Formula & System & Functional & Remark & Maximum opening diameter after the weakest-bound molecule is lost [Å] & Fraction of the surface shadowed by the molecules' van der Waals spheres & Widest opening diameter [Å] & ⟨z_top⟩ of the adsorbed molecules relative to the surface [Å] \\
\hline
bare TiN(100) & full inhibitor layer of ethanethiol (bound by EtSH → C2H5S* + ½ H2), 1.78 nm² cell, 5.0 molecules per nm² & r²SCAN+rVV10 & - & 2.4 & 0.93 & 1.2 & 5.0 \\
(101) face of α-cristobalite (SiO2) bearing 4.9 chlorine atoms per square nanometer & full inhibitor layer of aniline (bound by aniline + Cl* → C6H6N* + HCl), 1.63 nm² cell, 4.9 molecules per nm² & r²SCAN+rVV10 & this layer may not form & 3.0 & 0.97 & 0.5 & 4.1 \\
pristine Ru(0001) & full inhibitor layer of ethanethiol (bound by EtSH → C2H5S* + ½ H2), 1.57 nm² cell, 6.3 molecules per nm² & r²SCAN+rVV10 & - & 0.7 & 0.98 & 0.7 & 5.3 \\
pristine Cu(111) & full inhibitor layer of hexanethiol (bound by HexSH → C6H13S* + ½ H2), 1.48 nm² cell, 6.1 molecules per nm² & r²SCAN+rVV10 & - & 2.4 & 0.98 & 0.4 & 10.5 \\
pristine W(110) & full inhibitor layer of C6H6 (bound by C6H6 → C6H5* + ½ H2), 1.48 nm² cell, 2.7 molecules per nm² & r²SCAN+rVV10 & - & 5.2 & 0.86 & 1.7 & 2.9 \\